CC(CF3)O on Ir(100); rev-vdW-DF2; smallest bond length between C of the adsorbate and Ir of the surface 1.94 Å; smallest bond length between O of the adsorbate and Ir of the surface 2.04 Å; maximum C–C bond distance in the adsorbate 1.53 Å; carbon–oxygen bond length in the adsorbate 1.34 Å; carbon–fluorine bond length in the adsorbate 1.35 Å